Calculated properties

compound & space group & case & measured & method & result \\
\hline
hexagonal B2NP & P-6m2 & at 3 GPa & - & HSE06@PBE & calculated smallest direct gap 0.725 eV \\
orthorhombic Ba2CaHf3O9 & Amm2 & -1.2% uniaxial strain along [100] & - & DFT (PBE) & V/N 14.4 Å³/atom \\
epsilon-FeSi & P2_13 & -2% biaxial strain in the (111) plane & unstrained FeSi (cubic, P213): density 6.1 g/cm³ (298 K); unstrained FeSi (fersilicite, P213): a = 4.48 Å & r2SCAN meta-GGA & lattice constant a 4.363 Å; density 6.719 g/cc; average distance from each atom to its closest neighbor 2.238 Å; minimum first-shell coordination distance d_min of Fe 2.229 Å; maximum distance from Fe to its first-shell neighbors 2.724 Å; out-of-plane strain ε_⊥ for the (111) orientation 1.106 % \\
AuBr & P42/ncm & - & - & PBE+D3 & calculated smallest direct gap 1.525 eV \\